hydrogen interstitial (H_i) in a-In-Ga-Zn-O with In:Ga:Zn = 2:1:1, structure 6, 171 atoms per cell, EF = EC, μ = ½E(H2) by r2SCAN (remark: a learned potential made the glass; the activation energy is too high, to judge by measurements) → formation plus migration energy for long-range diffusion, from the lowest-energy site, charge state +1 -0.03 eV
H_i in a-In-Ga-O (In:Ga = 3:1), structure 6, 180 atoms per cell, EF = EC, μ = ½E(H2) by HSE06 (remark: a learned potential made the glass; the activation energy is too high, to judge by measurements) → formation plus migration energy for long-range diffusion, from the lowest-energy site, charge state +1 0.02 eV
interstitial H in amorphous In-Ga-Zn oxide (In:Ga:Zn = 10:1:1), 177-atom sample no. 5, Fermi level at the conduction band minimum, against ½H2 by DD-PBE0 (remark: a learned potential made the glass; the activation energy is too high, to judge by measurements) → formation plus migration energy for long-range diffusion, from the lowest-energy site, charge state +1 0.03 eV
H_i in a melt-quenched a-InGaZnO4 model, dT/dt = -3 K/ps during the quench, structure 3, 168 atoms per cell, EF = EC, μ = ½E(H2) by HSE06 (remark: a learned potential made the glass; the activation energy is too high, to judge by measurements) → formation plus migration energy for long-range diffusion, from the lowest-energy site, charge state +1 0.28 eV
H_i in a-In-Zn-O (In:Zn = 1:3), structure 5, 153 atoms per cell, EF = EC, μ = ½E(H2) by HISS (remark: a learned potential made the glass; the activation energy is too high, to judge by measurements) → formation plus migration energy for long-range diffusion, from the lowest-energy site, charge state +1 0.50 eV
H_i in a-In-Zn-O (In:Zn = 1:5), structure 5, 150 atoms per cell, EF = EC, μ = ½E(H2) by HISS (remark: a learned potential made the glass; the activation energy is too high, to judge by measurements) → formation plus migration energy for long-range diffusion, from the lowest-energy site, charge state +1 0.55 eV
hydrogen interstitial (H_i) in a-In-Ga-Zn-O with In:Ga:Zn = 1:4:1, structure 5, 174 atoms per cell, EF = EC, μ = ½E(H2) by HSE06 (remark: a learned potential made the glass; the activation energy is too high, to judge by measurements) → formation plus migration energy for long-range diffusion, from the lowest-energy site, charge state +1 0.63 eV
an O vacancy in amorphous In-Ga oxide (In:Ga = 1:2), 180-atom sample no. 7, Fermi level at the conduction band minimum, against ½O2 by HSE06 (remark: a learned potential made the glass; not checked against measurements) → formation plus migration energy for long-range diffusion, from the lowest-energy site, charge state +2 4.07 eV
hydrogen interstitial (H_i) in a-In-Ga-Zn-O with In:Ga:Zn = 1:2:1, mean across samples, EF at CBM, reservoir ½H2 by HSE06 (remark: a learned potential made the glass; the activation energy is too high, to judge by measurements) → formation plus migration energy for long-range diffusion, from the lowest-energy site, charge state +1 0.51 eV
missing oxygen atom in amorphous Ga-Zn oxide with an Ga-to-Zn atomic ratio of 1:2, structure 3, 156 atoms per cell, EF = EC, μ = ½E(O2) by r2SCAN (remark: a learned potential made the glass; not checked against measurements; corrected for the glass's own relaxation) → formation plus migration energy for long-range diffusion, from the lowest-energy site, charge state +2 4.28 eV
interstitial H in amorphous In-Ga-Zn oxide (In:Ga:Zn = 4:2:3), 168-atom sample no. 4, Fermi level at the conduction band minimum, against ½H2 by HSE06 (relaxed in HSE06) (remark: a learned potential made the glass; the activation energy is too high, to judge by measurements) → formation plus migration energy for long-range diffusion, from the lowest-energy site, charge state +1 0.26 eV
interstitial H in amorphous In-Zn oxide (In:Zn = 5:1), 174-atom sample no. 2, Fermi level at the conduction band minimum, against ½H2 by HSE06 (remark: a learned potential made the glass; the activation energy is too high, to judge by measurements) → formation plus migration energy for long-range diffusion, from the lowest-energy site, charge state +1 -0.46 eV